Calculated properties

Task: estimate the PBEsol on HSE06 geometries result for a vacant B site next to C on the B site in cubic boron nitride (q = +1, S = 3/2, approximate Cs symmetry).
Answer: summed spin population Σρ(B) 0.05 electrons, summed spin population Σρ(C) 0.00 electrons and summed spin population Σρ(N) 2.94 electrons